Calculated properties

r2SCAN+rVV10 run on cristobalite-like GeSe2 [I-42d], vanadium (V, which isn't a vacancy) on Ge's site finished: r_min(V–Se), charge state q = -3 = 2.42 angstrom, displacement of V from the lattice site in charge state -3 = 0.52 angstrom